Calculations on NaPt2Se3 [#186] with r2SCAN yield an electron density-of-states effective mass of 1.2 mₑ, a NC (300 K) of 3.4e+19 per cm³, an E_CB2 − E_CB1 of 0.05 eV, a hole effective mass mp* of 2.6 mₑ, a mh* (DOS) of 10 mₑ and a Nv at room temperature of 8e+20 per cm³.

With r2SCAN+rVV10, we obtain for CsAlSbH [#160] an electron density-of-states effective mass of 2.3 mₑ, a NC (300 K) of 8.5e+19 per cm³, an E_CB2 − E_CB1 of 0.65 eV, a hole effective mass mp* of 0.55 mₑ, a mh* (DOS) of 2.2 mₑ and a Nv at room temperature of 7.9e+19 per cm³.

With r2SCAN+U, we obtain for Ba2MnB6O12 [#148] an electron density-of-states effective mass of 0.34 mₑ, a NC (300 K) of 5.1e+18 per cm³, an energy of the next same-spin conduction band above the lowest conduction band of 0.88 eV, an energy distance to the bottom of the conduction band of opposite spin of 0.10 eV, a hole effective mass mp* of 6.0 mₑ and a mh* (DOS) of 6.1 mₑ.

Calculations on Tl4Nb2O7 [#164] with r2SCAN+rVV10 yield an electron density-of-states effective mass of 0.73 mₑ, a NC (300 K) of 1.6e+19 per cm³, an E_CB2 − E_CB1 of 1.16 eV, a hole effective mass mp* of 0.72 mₑ, a mh* (DOS) of 0.70 mₑ and a Nv at room temperature of 1.5e+19 per cm³.

With r2SCAN, we obtain for NaRaBS3 [#12] an electron density-of-states effective mass of 1.7 mₑ, a NC (300 K) of 5.7e+19 per cm³, an E_CB2 − E_CB1 of 0.28 eV, a hole effective mass mp* of 1.3 mₑ, a mh* (DOS) of 2.0 mₑ and a Nv at room temperature of 7.2e+19 per cm³.

Calculations on Sb4S5Cl2 [#62] with r2SCAN+rVV10 yield an electron density-of-states effective mass of 0.61 mₑ, a NC (300 K) of 1.2e+19 per cm³, an E_CB2 − E_CB1 of 0.04 eV, a hole effective mass mp* of 1.2 mₑ, a mh* (DOS) of 2.0 mₑ and a Nv at room temperature of 7.2e+19 per cm³.

With r2SCAN, we obtain for NaAgCu2Cl4 [I-42m] an electron density-of-states effective mass of 0.35 mₑ, a NC (300 K) of 5.2e+18 per cm³, an E_CB2 − E_CB1 of 2.74 eV, a hole effective mass mp* of 3.1 mₑ, a mh* (DOS) of 6.1 mₑ and a Nv at room temperature of 3.8e+20 per cm³.

With r2SCAN+U, we obtain for Cd2Co3O8 [#2] an electron density-of-states effective mass of 6.4 mₑ, a NC (300 K) of 4e+20 per cm³, an energy of the next same-spin conduction band above the lowest conduction band of 0.19 eV, an energy distance to the bottom of the conduction band of opposite spin of 0.02 eV, a hole effective mass mp* of 3.0 mₑ and a mh* (DOS) of 3.9 mₑ.

Calculations on orthorhombic cesium sulfate with r2SCAN yield an electron density-of-states effective mass of 0.43 mₑ, a NC (300 K) of 7.1e+18 per cm³, an E_CB2 − E_CB1 of 0.82 eV, a hole effective mass mp* of 12 mₑ, a mh* (DOS) of 15 mₑ and a Nv at room temperature of 1.4e+21 per cm³.

Calculations on CrNpMoO6 [#163] with r2SCAN+U yield an electron density-of-states effective mass of 8.6 mₑ, a NC (300 K) of 6.3e+20 per cm³, an energy of the next same-spin conduction band above the lowest conduction band of 0.00 eV, an energy distance to the bottom of the conduction band of opposite spin of 0.35 eV, a hole effective mass mp* of 3.0 mₑ and a mh* (DOS) of 2.6 mₑ.

With r2SCAN, we obtain for PrOBr [P4/nmm] an electron density-of-states effective mass of 1.7 mₑ, a NC (300 K) of 5.5e+19 per cm³, an E_CB2 − E_CB1 of 0.00 eV, a hole effective mass mp* of 1.8 mₑ, a mh* (DOS) of 5.8 mₑ and a Nv at room temperature of 3.5e+20 per cm³.

With r2SCAN+rVV10, we obtain for BaGa2Te2S2 [#66] an electron density-of-states effective mass of 0.44 mₑ, a NC (300 K) of 7.4e+18 per cm³, an E_CB2 − E_CB1 of 1.21 eV, a hole effective mass mp* of 0.76 mₑ, a mh* (DOS) of 1.7 mₑ and a Nv at room temperature of 5.4e+19 per cm³.